DFT results

[PBE0] InGaO₃ (P6₃/mmc): calculated Eg (direct) = 3.861 eV; vs measured: InGaO3 (β-Ga2O3 type, C2/m): band gap 3.3 eV (approximate)
[HSE06@PBE] CsRbFCl (P4mm): calculated Eg (direct) = 6.316 eV